* Sr$_{2}$Fe$_{3}$Al$_{9}$ [#63], gap: HSE06, wavelength: 365, period: 100, width: 30, height: 150: Meep, on r2SCAN wire-grid extinction ratio at 365 nm 32.9 dB, wire-grid transmittance at 365 nm 67 %
* KCaHF$_{2}$ [#62]: DFT-r2SCAN net moment 0.00 μB/atom
* Ac$_{2}$Sn$_{2}$O$_{7}$ [#227]: DFT-r2SCAN volume 14.8 Å³/atom
* NdO [Fm-3m]: r2SCAN+rVV10 volume 15.7 Å³/atom